Relaxed structures from a DFT study of C on Si's site at the threading edge (a-type) dislocation in SiC (P63mc)

They can include metastable forms and reference structures, such as a clean host or a free molecule. Learned potentials proposed many of the starting structures, and made any amorphous part.

The defect in the dipole's cell (C241Si239), relaxed in r2SCAN:
480
Lattice="13.9724 -16.1839 0.0157 16.7774 16.1839 -0.0009 0 0 10.0766" pbc="T T T"
Si 3.005 -3.274 0.006
Si 8.903 -3.33 0.009
Si 11.854 -3.198 0.008
Si 9.947 -0.521 0.007
Si 16.023 -0.381 0.007
Si 26.495 -0.413 0.013
Si 23.332 -0.295 0.019
Si 4.048 2.107 0.011
Si 7.652 2.1 0.023
Si 9.015 4.916 0.002
Si 21.181 5.196 0.009
Si 18.171 10.344 0.003
Si 16.806 13.037 0.001
Si 4.802 -0.776 0.077
Si 7.109 -0.801 0.111
Si 19.165 -0.246 0.07
C 5.957 -3.475 1.849
C 19.706 2.611 1.843
C 13.58 7.711 1.848
C 16.592 7.732 1.844
C 15.135 10.358 1.846
C 14.843 -13.97 1.901
C 10.424 -11.257 1.891
C 13.495 -11.278 1.899
C 16.63 -11.313 1.909
C 8.996 -8.597 1.884
C 12.037 -8.608 1.894
C 15.119 -8.589 1.901
C 18.238 -8.564 1.907
C 21.339 -8.541 1.91
C 7.484 -6.01 1.877
C 10.504 -5.963 1.888
C 13.532 -5.905 1.895
C 16.623 -5.842 1.899
C 22.902 -5.761 1.906
C 19.764 -5.726 1.912
C 8.907 -3.361 1.885
C 3.02 -3.268 1.887
C 11.853 -3.223 1.896
C 14.889 -3.164 1.897
C 24.612 -3.082 1.907
C 18.027 -3.049 1.902
C 21.386 -2.947 1.894
C 7.29 -0.756 1.938
C 4.672 -0.686 1.927
C 1.83 -0.499 1.876
C 10.032 -0.541 1.886
C 12.97 -0.455 1.891
C 29.586 -0.451 1.9
C 15.981 -0.39 1.894
C 26.526 -0.422 1.902
C 23.42 -0.314 1.903
C 18.965 -0.12 1.89
C 4.109 2.094 1.897
C 7.513 2.061 1.905
C 10.783 2.22 1.894
C 28.509 2.245 1.894
C 13.881 2.301 1.882
C 25.481 2.297 1.885
C 16.848 2.406 1.863
C 22.584 2.486 1.857
C 5.824 4.815 1.894
C 8.984 4.889 1.902
C 12.109 4.983 1.893
C 15.155 5.041 1.88
C 24.191 5.025 1.878
C 18.14 5.129 1.875
C 21.175 5.139 1.882
C 22.72 7.648 1.879
C 10.48 7.672 1.894
C 19.641 7.695 1.882
C 21.199 10.214 1.874
C 18.175 10.33 1.882
C 12.055 10.386 1.888
C 16.812 13.022 1.889
C 13.764 13.052 1.891
Si 13.206 -14.866 2.529
Si 11.917 -12.167 2.527
Si 15.018 -12.187 2.525
Si 10.497 -9.496 2.526
Si 13.566 -9.496 2.527
Si 16.674 -9.494 2.527
Si 19.795 -9.509 2.527
Si 9 -6.861 2.524
Si 5.946 -6.82 2.522
Si 12.03 -6.839 2.525
Si 15.098 -6.785 2.525
Si 18.219 -6.711 2.527
Si 21.33 -6.68 2.532
Si 4.448 -4.252 2.515
Si 7.455 -4.295 2.516
Si 10.421 -4.211 2.522
Si 13.414 -4.118 2.523
Si 16.515 -4.03 2.524
Si 26.137 -4.01 2.535
Si 22.97 -3.94 2.548
Si 19.726 -3.846 2.54
Si 5.973 -1.776 2.511
Si 8.725 -1.615 2.522
Si 3.187 -1.509 2.534
Si 11.57 -1.437 2.52
Si 14.562 -1.374 2.513
Si 27.999 -1.357 2.535
Si 24.901 -1.307 2.544
Si 17.682 -1.247 2.5
Si 5.722 0.967 2.47
Si 2.369 1.25 2.506
Si 9.293 1.184 2.506
Si 12.442 1.322 2.512
Si 26.918 1.349 2.529
Si 15.473 1.392 2.506
Si 23.917 1.444 2.536
Si 18.392 1.539 2.48
Si 4.213 3.912 2.502
Si 7.427 3.897 2.502
Si 10.6 4.026 2.512
Si 13.684 4.092 2.513
Si 25.644 4.066 2.524
Si 16.693 4.167 2.508
Si 22.653 4.23 2.531
Si 19.66 4.313 2.527
Si 8.939 6.725 2.517
Si 12.057 6.79 2.511
Si 15.1 6.819 2.501
Si 24.23 6.762 2.523
Si 18.104 6.862 2.515
Si 21.174 6.852 2.526
Si 19.663 9.417 2.521
Si 10.484 9.491 2.518
Si 13.59 9.483 2.501
Si 16.633 9.472 2.505
Si 15.254 12.124 2.513
Si 18.266 12.076 2.521
Si 17.057 14.797 2.519
Si 21.095 1.828 2.65
Si 21.884 -1.258 2.659
C 5.956 -1.865 4.328
C 13.257 -14.873 4.428
C 11.94 -12.175 4.423
C 15.037 -12.191 4.425
C 10.505 -9.505 4.417
C 13.574 -9.502 4.423
C 16.68 -9.496 4.429
C 19.799 -9.522 4.436
C 9.003 -6.872 4.407
C 12.029 -6.851 4.417
C 5.943 -6.829 4.402
C 15.094 -6.792 4.426
C 18.22 -6.716 4.434
C 21.331 -6.693 4.439
C 4.442 -4.28 4.387
C 7.456 -4.325 4.392
C 10.417 -4.237 4.406
C 13.393 -4.133 4.419
C 16.497 -4.039 4.429
C 26.161 -4.02 4.434
C 19.735 -3.833 4.444
C 8.751 -1.691 4.403
C 3.232 -1.531 4.408
C 11.528 -1.464 4.415
C 14.506 -1.401 4.411
C 28.061 -1.373 4.429
C 17.606 -1.3 4.396
C 21.968 -1.284 4.406
C 24.977 -1.31 4.429
C 5.663 1.052 4.416
C 9.267 1.184 4.423
C 2.408 1.253 4.418
C 12.387 1.311 4.418
C 26.971 1.338 4.423
C 15.41 1.382 4.411
C 23.967 1.421 4.414
C 18.309 1.579 4.393
C 21.117 1.688 4.388
C 4.217 3.921 4.412
C 7.419 3.871 4.416
C 10.589 4.017 4.417
C 13.664 4.077 4.412
C 25.66 4.055 4.418
C 16.671 4.163 4.405
C 22.667 4.222 4.407
C 19.643 4.297 4.404
C 8.937 6.711 4.421
C 12.063 6.782 4.43
C 15.095 6.807 4.397
C 21.166 6.845 4.403
C 24.233 6.76 4.409
C 18.09 6.861 4.418
C 19.66 9.407 4.397
C 10.493 9.473 4.421
C 13.596 9.476 4.4
C 16.642 9.466 4.393
C 15.279 12.104 4.425
C 18.285 12.065 4.399
C 17.112 14.777 4.415
C 22.984 -3.979 4.456
Si 14.875 -13.977 5.049
Si 10.438 -11.267 5.046
Si 13.51 -11.286 5.045
Si 16.637 -11.318 5.041
Si 8.998 -8.604 5.045
Si 12.04 -8.617 5.045
Si 15.12 -8.596 5.044
Si 18.241 -8.575 5.046
Si 21.342 -8.552 5.048
Si 7.48 -6.03 5.042
Si 10.498 -5.98 5.044
Si 13.521 -5.916 5.044
Si 16.614 -5.851 5.045
Si 19.768 -5.737 5.045
Si 5.953 -3.521 5.046
Si 8.896 -3.417 5.048
Si 3.045 -3.284 5.034
Si 11.824 -3.241 5.042
Si 14.856 -3.178 5.042
Si 18.009 -3.068 5.048
Si 4.787 -0.704 5.002
Si 12.898 -0.466 5.046
Si 15.871 -0.376 5.045
Si 26.598 -0.436 5.048
Si 23.487 -0.345 5.027
Si 7.504 2.02 5.04
Si 4.109 2.107 5.023
Si 10.756 2.217 5.038
Si 28.547 2.233 5.049
Si 13.838 2.291 5.041
Si 25.514 2.28 5.049
Si 16.793 2.416 5.049
Si 22.592 2.464 5.033
Si 19.723 2.562 5.038
Si 5.824 4.804 5.032
Si 8.977 4.869 5.029
Si 12.104 4.976 5.035
Si 15.141 5.037 5.032
Si 24.198 5.023 5.045
Si 18.131 5.124 5.042
Si 21.17 5.121 5.034
Si 22.713 7.638 5.042
Si 10.491 7.66 5.035
Si 19.633 7.69 5.039
Si 21.195 10.2 5.039
Si 18.182 10.321 5.03
Si 12.071 10.376 5.032
Si 13.801 13.037 5.036
Si 16.844 13.006 5.038
Si 22.917 -5.783 5.054
Si 24.644 -3.086 5.05
Si 21.442 -2.938 5.063
Si 7.263 -1.014 5.097
Si 9.961 -0.556 5.063
Si 1.909 -0.511 5.058
Si 29.653 -0.464 5.056
Si 18.678 -0.052 5.104
Si 13.602 7.715 5.062
Si 16.573 7.738 5.064
Si 15.147 10.328 5.063
C 14.864 -13.973 6.943
C 10.436 -11.253 6.932
C 13.503 -11.275 6.935
C 16.629 -11.31 6.937
C 9.001 -8.58 6.925
C 12.039 -8.599 6.932
C 15.119 -8.587 6.938
C 18.242 -8.577 6.945
C 21.351 -8.55 6.948
C 7.484 -5.998 6.917
C 10.495 -5.946 6.926
C 13.524 -5.897 6.934
C 16.619 -5.847 6.942
C 19.758 -5.743 6.946
C 5.952 -3.499 6.908
C 3.037 -3.283 6.904
C 8.871 -3.346 6.915
C 11.817 -3.217 6.927
C 14.866 -3.162 6.933
C 18.011 -3.066 6.943
C 24.602 -3.071 6.949
C 5.129 -0.785 6.876
C 6.77 -0.807 6.89
C 2.027 -0.52 6.939
C 9.809 -0.541 6.941
C 12.871 -0.462 6.932
C 29.677 -0.465 6.944
C 15.909 -0.403 6.925
C 26.604 -0.441 6.94
C 18.945 -0.298 6.89
C 23.549 -0.339 6.913
C 4.107 2.111 6.927
C 7.59 2.093 6.937
C 10.805 2.245 6.934
C 28.539 2.238 6.938
C 13.876 2.301 6.93
C 25.515 2.291 6.935
C 16.859 2.38 6.928
C 19.726 2.603 6.901
C 22.623 2.551 6.896
C 5.835 4.796 6.933
C 9.006 4.906 6.925
C 12.135 5.022 6.926
C 15.163 5.038 6.918
C 24.203 5.055 6.924
C 18.127 5.16 6.918
C 21.169 5.184 6.903
C 10.516 7.684 6.93
C 19.604 7.719 6.914
C 22.71 7.673 6.917
C 21.192 10.223 6.912
C 18.18 10.338 6.909
C 12.054 10.395 6.925
C 13.796 13.02 6.926
C 16.828 12.996 6.919
C 22.889 -5.746 6.955
C 21.321 -2.884 6.965
C 13.741 7.806 6.987
C 16.445 7.828 6.985
C 15.133 10.184 6.986
Si 4.575 -2.494 7.546
Si 22.325 0.848 7.535
Si 20.111 0.918 7.545
Si 21.189 3.489 7.55
C 15.109 8.612 7.54
Si 13.353 -13.054 7.569
Si 16.52 -13.114 7.57
Si 11.987 -10.372 7.566
Si 15.082 -10.392 7.566
Si 18.232 -10.432 7.567
Si 8.961 -10.316 7.566
Si 7.482 -7.713 7.563
Si 10.519 -7.703 7.565
Si 13.568 -7.691 7.564
Si 16.666 -7.67 7.565
Si 19.788 -7.612 7.567
Si 5.954 -5.183 7.563
Si 8.962 -5.094 7.567
Si 11.969 -5.003 7.563
Si 15.027 -4.964 7.563
Si 18.141 -4.886 7.564
Si 24.492 -4.869 7.568
Si 21.32 -4.78 7.571
Si 7.34 -2.544 7.569
Si 10.247 -2.325 7.564
Si 13.259 -2.254 7.561
Si 16.336 -2.196 7.561
Si 26.264 -2.22 7.569
Si 19.526 -2.071 7.555
Si 23.078 -2.083 7.569
Si 3.752 0.336 7.567
Si 8.088 0.34 7.586
Si 0.556 0.438 7.561
Si 11.236 0.462 7.569
Si 14.289 0.522 7.568
Si 25.155 0.521 7.567
Si 28.207 0.467 7.572
Si 17.28 0.621 7.577
Si 5.841 2.926 7.57
Si 9.131 3.099 7.558
Si 12.29 3.214 7.56
Si 27.069 3.164 7.568
Si 15.315 3.27 7.563
Si 24.125 3.32 7.561
Si 18.237 3.418 7.56
Si 7.397 5.775 7.554
Si 10.537 5.871 7.555
Si 13.654 5.961 7.561
Si 16.599 6.02 7.565
Si 19.644 6.007 7.56
Si 22.709 5.959 7.562
Si 21.167 8.513 7.56
Si 8.93 8.594 7.558
Si 12.079 8.615 7.561
Si 18.089 8.611 7.562
Si 13.644 11.225 7.561
Si 16.686 11.211 7.56
Si 19.723 11.158 7.555
Si 15.378 13.94 7.555
Si 18.411 13.885 7.555
C 15.099 8.621 9.243
C 8.951 -10.31 9.448
C 7.49 -7.697 9.443
C 5.96 -5.152 9.435
C 8.98 -5.076 9.45
C 4.519 -2.479 9.429
C 7.398 -2.503 9.436
C 3.562 0.366 9.435
C 8.285 0.377 9.443
C 17.442 0.618 9.443
C 20.402 0.901 9.429
C 22.034 0.858 9.428
C 15.359 3.282 9.443
C 24.092 3.323 9.435
C 18.287 3.404 9.425
C 21.197 3.534 9.416
C 13.632 5.93 9.448
C 16.647 5.983 9.441
C 19.657 6.018 9.439
C 22.716 5.976 9.44
C 21.188 8.524 9.441
C 18.138 8.609 9.442
C 19.712 11.165 9.444
C 13.61 11.289 9.449
C 16.689 11.271 9.446
C 18.367 13.909 9.447
C 15.329 13.961 9.45
C 14.429 -15.729 9.461
C 16.491 -13.103 9.473
C 13.316 -13.042 9.464
C 11.974 -10.362 9.459
C 15.071 -10.383 9.467
C 18.23 -10.433 9.474
C 10.522 -7.695 9.453
C 13.569 -7.679 9.462
C 16.669 -7.663 9.468
C 19.781 -7.602 9.474
C 11.985 -4.986 9.458
C 15.044 -4.949 9.462
C 18.153 -4.871 9.468
C 24.477 -4.861 9.47
C 21.317 -4.779 9.476
C 10.299 -2.302 9.454
C 13.311 -2.236 9.458
C 16.388 -2.178 9.462
C 26.208 -2.195 9.47
C 19.58 -2.051 9.48
C 23.024 -2.087 9.475
C 11.345 0.48 9.45
C 14.389 0.536 9.455
C 25.025 0.542 9.465
C 28.121 0.483 9.464
C 5.845 2.885 9.467
C 9.162 3.111 9.465
C 12.322 3.217 9.456
C 27.031 3.18 9.455
C 7.394 5.776 9.461
C 10.537 5.875 9.459
C 8.913 8.597 9.46
C 12.021 8.611 9.451
Si 13.589 7.726 10.016
Si 16.601 7.743 10.021
Si 15.134 10.373 10.017
Si 14.812 -13.966 10.088
Si 13.482 -11.267 10.085
Si 16.612 -11.305 10.088
Si 10.415 -11.242 10.083
Si 8.995 -8.573 10.082
Si 12.034 -8.591 10.083
Si 15.114 -8.58 10.084
Si 18.237 -8.572 10.085
Si 21.34 -8.542 10.088
Si 7.484 -5.976 10.082
Si 10.504 -5.939 10.082
Si 13.534 -5.885 10.082
Si 16.628 -5.835 10.081
Si 19.758 -5.741 10.087
Si 22.887 -5.74 10.084
Si 5.952 -3.435 10.064
Si 14.902 -3.144 10.081
Si 24.573 -3.056 10.087
Si 18.045 -3.045 10.08
Si 21.323 -2.912 10.072
Si 1.899 -0.502 10.069
Si 12.963 -0.444 10.082
Si 29.59 -0.448 10.09
Si 10.853 2.247 10.079
Si 28.486 2.25 10.085
Si 13.934 2.314 10.074
Si 25.457 2.308 10.081
Si 16.926 2.389 10.065
Si 22.56 2.533 10.064
Si 19.809 2.579 10.059
Si 5.833 4.795 10.071
Si 12.135 5.003 10.075
Si 15.183 5.05 10.075
Si 18.175 5.131 10.075
Si 24.184 5.051 10.078
Si 10.485 7.69 10.073
Si 19.645 7.727 10.08
Si 22.724 7.682 10.08
Si 21.199 10.244 10.078
Si 12.046 10.405 10.074
Si 13.745 13.068 10.075

The defect in the dipole's cell (C241Si239, charge +2), relaxed in r2SCAN:
480
Lattice="13.9724 -16.1839 0.0157 16.7774 16.1839 -0.0009 0 0 10.0766" pbc="T T T"
Si 19.75 -5.765 0.012
Si 21.288 -2.925 0.011
Si 13.012 -0.458 0.006
Si 16.079 -0.411 0.016
Si 26.45 -0.409 0.016
Si 23.274 -0.293 0.05
Si 7.657 2.065 0.015
Si 10.892 2.23 0.004
Si 13.992 2.292 0.005
Si 19.868 2.568 0.014
Si 22.542 2.557 0.014
Si 9.021 4.894 0.004
Si 12.154 4.987 0.003
Si 4.819 -0.75 0.056
Si 19.225 -0.291 0.06
C 5.969 -3.452 1.841
C 7.395 -0.99 1.793
C 14.791 -13.959 1.899
C 13.473 -11.277 1.897
C 16.604 -11.306 1.908
C 10.408 -11.25 1.889
C 9.002 -8.577 1.878
C 12.035 -8.608 1.891
C 15.11 -8.593 1.901
C 18.231 -8.587 1.909
C 21.333 -8.559 1.912
C 7.488 -5.996 1.87
C 10.519 -5.968 1.881
C 13.538 -5.907 1.896
C 16.622 -5.862 1.902
C 19.75 -5.76 1.912
C 22.871 -5.739 1.912
C 8.943 -3.401 1.869
C 3.027 -3.229 1.886
C 11.878 -3.224 1.895
C 14.911 -3.175 1.898
C 18.03 -3.09 1.9
C 24.555 -3.063 1.9
C 21.291 -2.911 1.916
C 4.722 -0.619 1.927
C 1.831 -0.479 1.873
C 10.085 -0.542 1.895
C 13.039 -0.465 1.893
C 16.091 -0.415 1.907
C 26.441 -0.41 1.907
C 29.549 -0.44 1.898
C 19.257 -0.276 1.943
C 23.234 -0.289 1.938
C 7.497 1.956 1.903
C 4.021 2.141 1.891
C 10.829 2.206 1.896
C 28.454 2.249 1.893
C 13.967 2.282 1.891
C 17.009 2.347 1.881
C 25.401 2.311 1.883
C 19.923 2.576 1.911
C 22.47 2.552 1.911
C 5.817 4.787 1.898
C 8.981 4.846 1.905
C 12.13 4.964 1.897
C 15.201 5.017 1.889
C 18.176 5.117 1.868
C 24.2 5.065 1.867
C 21.186 5.178 1.871
C 10.465 7.664 1.897
C 13.57 7.695 1.89
C 16.614 7.728 1.882
C 19.648 7.72 1.876
C 22.726 7.674 1.874
C 21.201 10.241 1.869
C 12.036 10.394 1.89
C 15.125 10.388 1.885
C 18.171 10.356 1.881
C 16.8 13.046 1.884
C 13.728 13.07 1.885
Si 13.156 -14.856 2.528
Si 11.895 -12.161 2.526
Si 14.991 -12.178 2.527
Si 10.495 -9.487 2.524
Si 13.558 -9.496 2.527
Si 16.659 -9.493 2.529
Si 19.791 -9.523 2.53
Si 5.948 -6.797 2.518
Si 9.009 -6.846 2.52
Si 12.04 -6.843 2.524
Si 15.097 -6.793 2.527
Si 18.211 -6.736 2.531
Si 21.318 -6.691 2.533
Si 7.467 -4.287 2.511
Si 4.447 -4.227 2.511
Si 10.46 -4.229 2.519
Si 13.434 -4.122 2.526
Si 16.519 -4.052 2.528
Si 26.092 -3.991 2.532
Si 19.697 -3.895 2.536
Si 22.899 -3.884 2.537
Si 5.982 -1.756 2.517
Si 8.839 -1.683 2.523
Si 3.203 -1.467 2.536
Si 11.635 -1.44 2.528
Si 14.639 -1.387 2.527
Si 17.787 -1.302 2.531
Si 24.752 -1.283 2.534
Si 27.935 -1.339 2.531
Si 5.501 1.092 2.51
Si 9.362 1.169 2.521
Si 2.306 1.276 2.512
Si 12.517 1.308 2.52
Si 15.59 1.364 2.521
Si 26.846 1.359 2.524
Si 18.61 1.464 2.53
Si 23.804 1.457 2.535
Si 4.176 3.943 2.509
Si 7.418 3.854 2.511
Si 10.621 4.008 2.516
Si 13.723 4.076 2.519
Si 16.756 4.128 2.518
Si 25.624 4.08 2.521
Si 19.697 4.319 2.524
Si 22.668 4.299 2.526
Si 8.927 6.705 2.52
Si 12.042 6.774 2.52
Si 15.115 6.803 2.52
Si 24.238 6.794 2.519
Si 18.131 6.855 2.519
Si 21.18 6.884 2.518
Si 19.659 9.441 2.519
Si 10.459 9.503 2.519
Si 13.575 9.489 2.518
Si 16.632 9.487 2.519
Si 18.26 12.106 2.52
Si 15.232 12.161 2.518
Si 17.037 14.816 2.516
Si 21.307 -1.05 2.587
C 21.194 2.243 2.63
C 21.193 2.042 3.998
C 5.977 -1.824 4.324
C 13.218 -14.863 4.424
C 11.923 -12.171 4.42
C 15.016 -12.186 4.425
C 10.503 -9.496 4.414
C 13.567 -9.504 4.422
C 16.667 -9.501 4.43
C 19.792 -9.536 4.438
C 9.01 -6.851 4.402
C 12.035 -6.852 4.414
C 5.944 -6.802 4.397
C 15.09 -6.802 4.426
C 18.21 -6.743 4.437
C 21.318 -6.701 4.44
C 4.442 -4.251 4.38
C 7.464 -4.307 4.385
C 10.441 -4.237 4.4
C 13.407 -4.137 4.42
C 16.496 -4.062 4.432
C 26.114 -3.996 4.434
C 19.695 -3.887 4.447
C 22.903 -3.883 4.448
C 8.793 -1.701 4.395
C 3.24 -1.497 4.409
C 11.575 -1.467 4.419
C 14.574 -1.408 4.42
C 17.704 -1.322 4.419
C 24.818 -1.293 4.421
C 27.99 -1.349 4.424
C 5.579 1.088 4.425
C 9.301 1.169 4.429
C 2.369 1.273 4.418
C 12.444 1.297 4.422
C 15.498 1.346 4.416
C 26.925 1.348 4.415
C 18.462 1.442 4.41
C 23.936 1.43 4.409
C 7.416 3.85 4.419
C 4.194 3.933 4.417
C 10.603 3.996 4.419
C 13.693 4.06 4.418
C 16.726 4.11 4.416
C 25.649 4.069 4.416
C 19.666 4.322 4.396
C 22.696 4.304 4.397
C 8.926 6.694 4.422
C 12.035 6.764 4.419
C 15.107 6.79 4.415
C 24.246 6.798 4.403
C 18.12 6.853 4.403
C 21.177 6.875 4.394
C 19.657 9.43 4.395
C 10.461 9.497 4.423
C 13.581 9.481 4.416
C 16.636 9.481 4.407
C 18.276 12.093 4.399
C 15.256 12.154 4.41
C 17.088 14.804 4.41
C 21.341 -1.043 4.478
Si 10.429 -11.258 5.045
Si 13.492 -11.283 5.046
Si 16.616 -11.311 5.046
Si 9.007 -8.581 5.042
Si 12.04 -8.616 5.045
Si 15.112 -8.6 5.046
Si 18.231 -8.59 5.049
Si 7.485 -6.015 5.037
Si 10.512 -5.978 5.042
Si 13.529 -5.921 5.045
Si 16.612 -5.87 5.049
Si 5.957 -3.504 5.036
Si 8.923 -3.431 5.043
Si 3.041 -3.258 5.033
Si 11.85 -3.245 5.045
Si 14.877 -3.19 5.047
Si 4.799 -0.666 5.009
Si 16.003 -0.425 5.043
Si 26.51 -0.416 5.042
Si 19.106 -0.254 5.047
Si 23.334 -0.286 5.032
Si 4.061 2.136 5.041
Si 10.798 2.205 5.047
Si 28.508 2.241 5.047
Si 13.909 2.269 5.045
Si 19.761 2.578 4.974
Si 22.63 2.556 4.974
Si 5.814 4.798 5.036
Si 8.985 4.854 5.032
Si 12.116 4.956 5.038
Si 15.18 5.004 5.041
Si 18.155 5.118 5.047
Si 24.217 5.071 5.049
Si 21.183 5.158 5.032
Si 10.467 7.661 5.036
Si 13.567 7.687 5.038
Si 16.61 7.722 5.038
Si 19.645 7.706 5.035
Si 22.721 7.664 5.036
Si 21.194 10.222 5.036
Si 18.176 10.342 5.035
Si 12.046 10.388 5.037
Si 15.135 10.38 5.037
Si 16.827 13.034 5.036
Si 13.758 13.062 5.035
Si 14.835 -13.965 5.051
Si 21.333 -8.564 5.051
Si 19.749 -5.765 5.05
Si 22.875 -5.745 5.052
Si 18.004 -3.098 5.053
Si 24.579 -3.067 5.054
Si 21.299 -2.907 5.06
Si 7.313 -1.061 5.125
Si 10.009 -0.564 5.064
Si 1.893 -0.49 5.056
Si 12.965 -0.48 5.05
Si 29.608 -0.449 5.052
Si 7.514 2.02 5.051
Si 16.913 2.33 5.054
Si 25.486 2.296 5.053
C 19.786 2.571 6.847
C 22.616 2.561 6.844
C 14.836 -13.967 6.943
C 13.488 -11.274 6.935
C 16.614 -11.312 6.94
C 10.428 -11.246 6.93
C 9.008 -8.566 6.921
C 12.038 -8.598 6.93
C 15.112 -8.594 6.939
C 18.233 -8.594 6.947
C 21.336 -8.566 6.95
C 7.488 -5.985 6.91
C 10.505 -5.944 6.922
C 13.528 -5.903 6.934
C 16.617 -5.865 6.945
C 5.952 -3.489 6.893
C 8.89 -3.35 6.903
C 3.037 -3.26 6.903
C 11.834 -3.221 6.927
C 14.879 -3.178 6.937
C 5.142 -0.772 6.876
C 6.789 -0.804 6.89
C 9.839 -0.553 6.935
C 2.02 -0.5 6.938
C 12.913 -0.475 6.936
C 15.962 -0.432 6.93
C 26.554 -0.422 6.932
C 29.647 -0.448 6.939
C 18.986 -0.342 6.911
C 23.498 -0.341 6.906
C 4.083 2.12 6.937
C 7.602 2.081 6.939
C 10.832 2.219 6.941
C 28.509 2.244 6.935
C 13.926 2.278 6.936
C 16.924 2.331 6.938
C 25.49 2.3 6.936
C 5.831 4.782 6.936
C 9.008 4.886 6.928
C 12.132 4.975 6.931
C 15.19 5.019 6.929
C 18.172 5.117 6.923
C 24.207 5.074 6.924
C 21.185 5.198 6.895
C 10.472 7.674 6.932
C 13.572 7.7 6.929
C 16.616 7.732 6.921
C 19.645 7.728 6.91
C 22.724 7.691 6.91
C 21.193 10.241 6.908
C 12.042 10.397 6.931
C 15.136 10.392 6.924
C 18.176 10.355 6.914
C 16.832 13.045 6.918
C 13.754 13.07 6.924
C 19.749 -5.766 6.951
C 22.869 -5.741 6.952
C 18.014 -3.094 6.95
C 24.566 -3.064 6.951
C 21.285 -2.887 6.964
Si 7.356 -2.563 7.546
Si 4.581 -2.479 7.541
Si 20.127 0.892 7.55
Si 22.327 0.875 7.545
Si 21.202 3.499 7.53
Si 16.492 -13.107 7.573
Si 13.325 -13.049 7.569
Si 11.979 -10.368 7.566
Si 15.069 -10.393 7.567
Si 18.223 -10.443 7.57
Si 8.963 -10.3 7.567
Si 7.492 -7.7 7.559
Si 10.527 -7.699 7.563
Si 13.567 -7.694 7.565
Si 16.661 -7.684 7.568
Si 19.776 -7.63 7.571
Si 5.957 -5.174 7.555
Si 8.974 -5.098 7.56
Si 11.981 -5.007 7.563
Si 15.034 -4.977 7.566
Si 18.138 -4.907 7.568
Si 24.471 -4.867 7.57
Si 21.3 -4.787 7.574
Si 10.27 -2.334 7.56
Si 13.285 -2.266 7.563
Si 16.357 -2.221 7.564
Si 26.218 -2.197 7.567
Si 19.522 -2.09 7.572
Si 23.032 -2.087 7.574
Si 3.743 0.348 7.564
Si 8.128 0.336 7.568
Si 0.532 0.448 7.558
Si 11.277 0.444 7.569
Si 14.351 0.495 7.567
Si 25.111 0.529 7.567
Si 28.167 0.475 7.568
Si 17.367 0.553 7.572
Si 5.834 2.922 7.572
Si 9.15 3.084 7.563
Si 12.322 3.184 7.564
Si 15.374 3.239 7.568
Si 27.043 3.175 7.57
Si 24.107 3.338 7.553
Si 18.3 3.377 7.553
Si 7.395 5.761 7.557
Si 10.536 5.853 7.558
Si 13.636 5.911 7.56
Si 16.656 5.977 7.563
Si 19.663 6.012 7.558
Si 22.716 5.979 7.559
Si 21.187 8.528 7.555
Si 8.903 8.588 7.557
Si 12.02 8.594 7.557
Si 15.096 8.617 7.558
Si 18.139 8.608 7.556
Si 19.722 11.175 7.553
Si 13.617 11.288 7.555
Si 16.691 11.273 7.555
Si 18.409 13.911 7.553
Si 15.354 13.962 7.553
C 8.949 -10.296 9.443
C 7.494 -7.684 9.437
C 10.527 -7.691 9.448
C 5.962 -5.142 9.428
C 8.991 -5.081 9.44
C 4.525 -2.461 9.43
C 7.413 -2.533 9.4
C 3.557 0.373 9.435
C 8.323 0.364 9.421
C 20.426 0.901 9.428
C 22.037 0.888 9.427
C 24.069 3.339 9.435
C 18.347 3.383 9.435
C 21.207 3.553 9.39
C 16.672 5.984 9.444
C 19.668 6.032 9.433
C 22.72 5.997 9.432
C 21.193 8.541 9.436
C 15.096 8.626 9.45
C 18.137 8.619 9.442
C 19.711 11.185 9.443
C 16.676 11.285 9.447
C 18.362 13.923 9.444
C 15.31 13.971 9.447
C 14.409 -15.725 9.46
C 16.461 -13.101 9.473
C 13.285 -13.041 9.463
C 18.224 -10.45 9.477
C 11.963 -10.361 9.457
C 15.057 -10.387 9.468
C 13.567 -7.683 9.461
C 16.665 -7.679 9.47
C 19.775 -7.624 9.477
C 11.995 -4.988 9.457
C 15.051 -4.962 9.463
C 18.151 -4.896 9.469
C 24.458 -4.86 9.471
C 21.301 -4.789 9.481
C 10.315 -2.309 9.451
C 13.332 -2.248 9.458
C 16.406 -2.203 9.465
C 26.175 -2.187 9.466
C 19.58 -2.083 9.48
C 22.981 -2.084 9.479
C 11.384 0.463 9.452
C 14.445 0.513 9.459
C 24.981 0.545 9.468
C 28.086 0.485 9.462
C 17.511 0.576 9.469
C 5.838 2.868 9.471
C 9.176 3.086 9.475
C 12.364 3.196 9.462
C 27 3.185 9.455
C 15.423 3.257 9.455
C 7.395 5.755 9.465
C 10.545 5.857 9.464
C 13.651 5.921 9.456
C 8.904 8.591 9.462
C 12.019 8.6 9.457
C 13.602 11.297 9.451
Si 14.78 -13.961 10.086
Si 13.466 -11.266 10.085
Si 16.595 -11.303 10.088
Si 10.405 -11.236 10.083
Si 9 -8.56 10.078
Si 12.034 -8.59 10.082
Si 15.108 -8.585 10.085
Si 18.232 -8.588 10.087
Si 21.335 -8.556 10.09
Si 7.489 -5.967 10.074
Si 10.516 -5.94 10.077
Si 13.541 -5.891 10.083
Si 16.628 -5.853 10.084
Si 22.87 -5.742 10.089
Si 5.955 -3.43 10.052
Si 3.003 -3.254 10.079
Si 8.924 -3.342 10.069
Si 11.875 -3.204 10.083
Si 14.918 -3.16 10.083
Si 18.047 -3.075 10.082
Si 24.536 -3.05 10.083
Si 7.127 -0.827 10.078
Si 1.886 -0.49 10.064
Si 9.986 -0.532 10.08
Si 29.562 -0.44 10.087
Si 4.019 2.12 10.072
Si 17.001 2.349 10.08
Si 25.423 2.311 10.082
Si 28.452 2.252 10.085
Si 5.83 4.782 10.072
Si 15.215 5.034 10.08
Si 18.2 5.122 10.071
Si 24.184 5.072 10.072
Si 21.189 5.213 10.077
Si 10.478 7.681 10.076
Si 13.576 7.711 10.076
Si 16.621 7.737 10.076
Si 19.649 7.742 10.077
Si 22.728 7.701 10.076
Si 21.197 10.259 10.073
Si 12.032 10.406 10.073
Si 15.124 10.399 10.074
Si 18.165 10.36 10.075
Si 13.718 13.08 10.072
Si 16.794 13.054 10.074
